First-principles data

r2SCAN gives La$_{3}$AsO$_{6}$ (space group Cmc2$_{1}$, #36) a magnetic moment of 0.0 Bohr magnetons per atom.
r2SCAN predicts that Sc$_{4}$O$_{4}$Se$_{3}$ (space group Amm2, #38) has a magnetic moment of 0.0 Bohr magnetons per atom.
r2SCAN gives Ni$_{4}$Cu$_{3}$Si (space group I4/mmm, #139) a magnetic moment of 0.0 Bohr magnetons per atom.
r2SCAN+rVV10 predicts that B2AsP (space group I-42d) has a magnetic moment of 0.0 Bohr magnetons per atom.
r2SCAN+rVV10 gives lithium fluorosulfate (space group C2/m, #12) a magnetic moment of 0.0 Bohr magnetons per atom.
r2SCAN gives BaMg$_{5}$Sb$_{4}$ (space group P$\bar{3}$m1, #164) a magnetic moment of 0.0 Bohr magnetons per atom.
r2SCAN gives Ni$_{6}$SnSi (space group P4/mmm, #123) (remark: the magnetic order is undecided) a magnetic moment of 0.0 Bohr magnetons per atom.
r2SCAN gives Mo$_{2}$Si (space group I4/mcm, #140) a magnetic moment of 0.0 Bohr magnetons per atom.
r2SCAN gives Li$_{2}$AlF$_{5}$ (space group Cmcm, #63) a magnetic moment of 0.0 Bohr magnetons per atom.
r2SCAN predicts that Cd5SeS4 (space group I-4) has a magnetic moment of 0.0 Bohr magnetons per atom.
PBEsol gives Sc$_{3}$Ga$_{4}$ (space group Immm, #71) a magnetic moment of 0.0 Bohr magnetons per atom.
r2SCAN predicts that Hf$_{3}$SnO$_{8}$ (space group P$\bar{1}$, #2) has a magnetic moment of 0.0 Bohr magnetons per atom.
r2SCAN gives MnFeAl$_{4}$ (space group P4/mmm, #123) a magnetic moment of 0.0 Bohr magnetons per atom.
r2SCAN gives Ba$_{2}$CuO$_{3}$ (space group Immm, #71) a magnetic moment of 0.0 Bohr magnetons per atom.
r2SCAN predicts that Ba4Y3F17 (space group P1) has a magnetic moment of 0.0 Bohr magnetons per atom.
r2SCAN gives barium indium tantalate (space group Fm$\bar{3}$m, #225) a magnetic moment of 0.0 Bohr magnetons per atom.
r2SCAN gives cubic perovskite rubidium tantalate a magnetic moment of 0.0 Bohr magnetons per atom.
r2SCAN predicts that CdBeS$_{2}$ (space group I$\bar{4}$2d, #122) has a magnetic moment of 0.0 Bohr magnetons per atom.
r2SCAN predicts that Mn$_{2}$Fe$_{3}$Al$_{4}$ (space group I4/mmm, #139) has a magnetic moment of 0.0 Bohr magnetons per atom.
r2SCAN predicts that CaPtGa$_{4}$ (space group Cmcm, #63) has a magnetic moment of 0.0 Bohr magnetons per atom.
r2SCAN gives ZrPtGa (space group P$\bar{6}$2c, #190) a magnetic moment of 0.0 Bohr magnetons per atom.
r2SCAN gives C49-titanium disilicide a magnetic moment of 0.0 Bohr magnetons per atom.
r2SCAN gives MnGa$_{2}$ (space group P4/mmm, #123) a magnetic moment of 0.0 Bohr magnetons per atom.
r2SCAN predicts that Ni2MnTe3 (space group P21/m) (remark: the magnetic order is undecided) has a magnetic moment of 0.0 Bohr magnetons per atom.
r2SCAN+rVV10 predicts that LiSr$_{2}$ReN$_{4}$ (space group P2$_{1}$/m, #11) has a magnetic moment of 0.0 Bohr magnetons per atom.
r2SCAN gives RbFe$_{2}$Te$_{3}$ (space group Cmcm, #63) a magnetic moment of 0.0 Bohr magnetons per atom.
r2SCAN predicts that MgZn3Se4 (space group I-42m) has a magnetic moment of 0.0 Bohr magnetons per atom.
r2SCAN gives Sc2Si (space group Pnma) a magnetic moment of 0.0 Bohr magnetons per atom.
r2SCAN predicts that Ti$_{6}$AlSn (space group P2$_{1}$/m, #11) has a magnetic moment of 0.0 Bohr magnetons per atom.
r2SCAN predicts that Sc4Tl2O (space group I4/mmm) has a magnetic moment of 0.0 Bohr magnetons per atom.
r2SCAN predicts that Cr3Si-type Nb$_{3}$Sb has a magnetic moment of 0.0 Bohr magnetons per atom.
r2SCAN gives Y$_{2}$CuAl$_{3}$ (space group Cm, #8) a magnetic moment of 0.1 Bohr magnetons per atom.